Calculated properties

* AlB2-type TaB₂ in P6/mmm, no. 191: DFT (r2SCAN) net spin moment 0.0 μB/atom
* NaCl-type LuTe: DFT (r2SCAN) net spin moment 0.0 μB/atom
* cubic Pd₇NaH₂ in Fm3̄m, no. 225: DFT (r2SCAN) (remark: the magnetic order is undecided) net spin moment 0.1 μB/atom
* orthorhombic WMg₃N₄ in Fmm2, no. 42: r²SCAN+rVV10 net spin moment 0.0 μB/atom
* hexagonal NiCsI₃ in P6₃/mmc, no. 194: r²SCAN+rVV10 net spin moment 0.0 μB/atom
* monoclinic TiS₃ in P2₁/m, no. 11: r²SCAN+rVV10 net spin moment 0.0 μB/atom
* Lu4Se5 in I4/m: DFT (r2SCAN) net spin moment 0.0 μB/atom
* orthorhombic Sc₂PbS₄ in Pnma, no. 62: r²SCAN+rVV10 net spin moment 0.0 μB/atom